First-principles data

With rev-vdW-DF2, we obtain for CH3NH adsorbed on Mo(110) a net charge of the adsorbed species by Bader analysis of -0.50 e, an adsorption-induced work function shift Δφ for a surface area of 1.12 nm² per adsorbate of -0.45 eV and a highest-frequency harmonic mode of the adsorbate of 3314 1/cm.

With rev-vdW-DF2, we obtain for Ir(111) with adsorbed cyclo-C(CH₃)(NCH₃)N(CH₃)Si a net charge of the adsorbed species by Bader analysis of 0.81 e, an adsorption-induced work function shift Δφ for a surface area of 1.03 nm² per adsorbate of -1.50 eV and a highest-frequency harmonic mode of the adsorbate of 3013 1/cm.

With rev-vdW-DF2, we obtain for CH3C(C)C(CH3)O adsorbed on Ru(0001) a net charge of the adsorbed species by Bader analysis of -0.76 e, an adsorption-induced work function shift Δφ for a surface area of 1.02 nm² per adsorbate of -0.88 eV and a highest-frequency harmonic mode of the adsorbate of 3060 1/cm.

Calculations on HCl on Cl/Rh(111) at an Cl precoverage of 6.0 atoms/nm² (slab cell with a surface area of 1.01 nm²) with rev-vdW-DF2 yield a net charge of the adsorbed species by Bader analysis of 0.07 e, a change in work function due to adsorption of -0.13 eV and a highest-frequency harmonic mode of the adsorbate of 2275 1/cm.

Calculations on Ru(CH2C(CH)CH2) adsorbed on Ru/Si-terminated CsCl-type RuSi(110) with rev-vdW-DF2 yield a net charge of the adsorbed species by Bader analysis of -0.75 e, an adsorption-induced work function shift Δφ for a surface area of 0.97 nm² per adsorbate of -0.54 eV and a highest-frequency harmonic mode of the adsorbate of 3083 1/cm.

Calculations on CH₃CH₂CH₂(ads) on TiSi₂(021) (C49 structure, Si termination, a < c < b) with rev-vdW-DF2 yield a net charge of the adsorbed species by Bader analysis of -0.65 e, an adsorption-induced work function shift Δφ for a surface area of 1.36 nm² per adsorbate of -0.35 eV and a highest-frequency harmonic mode of the adsorbate of 3010 1/cm.

With r²SCAN+rVV10, we obtain for O2 adsorbed on α-cristobalite SiO2(101) with 4.9 Si-CH3 per nm² (coverage 0.61 per nm², intact) (remark: at best metastable, as a reacted form is lower in r2SCAN+rVV10) a net charge of the adsorbed species by Bader partitioning of -0.01 e, an E_vac(after adsorption) − E_vac(before adsorption) of 0.01 eV and an unsigned net spin moment of the adsorbate by Hirshfeld population analysis of 1.97 μ_B.

Calculations on HF adsorbed on chlorinated α-Al2O3(0001), with 5.1 terminal Cl and 5.1 bridging OH per nm² (molecular adsorbate, areal density 0.73 nm⁻²) with r²SCAN+rVV10 yield a net charge of the adsorbed species by Bader partitioning of -0.04 e and an E_vac(after adsorption) − E_vac(before adsorption) of -0.15 eV.

With r²SCAN+rVV10, we obtain for SiMe3Cl adsorbed on fluorinated β-Ga2O3(010), with 2.9 terminal F and 8.7 bridging F per nm² (molecular adsorbate, areal density 0.73 nm⁻²) (remark: the surface is metastable, as it has a lower form; at best metastable, as a reacted form is lower in r2SCAN+rVV10) a net charge of the adsorbed species by Bader partitioning of 0.18 e and an E_vac(after adsorption) − E_vac(before adsorption) of -1.05 eV.

With r²SCAN+rVV10, we obtain for CoCp2 adsorbed on TiN(111), with a full layer of O in the places of the next N, and H on one O in three (molecular adsorbate, areal density 1.08 nm⁻²) (remark: an idealized termination) a net charge of the adsorbed species by Bader partitioning of 0.21 e, an adsorbate-induced work function change of -0.82 eV and an unsigned net spin moment of the adsorbate by Hirshfeld population analysis of 0.79 μ_B.

Calculations on SiH₄/SrO-terminated tetragonal SrTiO₃(001) (clean) (molecular adsorbate, areal density 0.83 nm⁻²) with r²SCAN+rVV10 (remark: the real surface's reconstruction is left out) yield a net charge of the adsorbed species by Bader partitioning of -0.03 e and an E_vac(after adsorption) − E_vac(before adsorption) of 1.06 eV.

With r²SCAN+rVV10, we obtain for Ru(EtCp)2 adsorbed on bare Cu(111) (molecular adsorbate, areal density 0.67 nm⁻²) a net charge of the adsorbed species by Bader partitioning of 0.02 e and an adsorbate-induced work function change of -0.89 eV.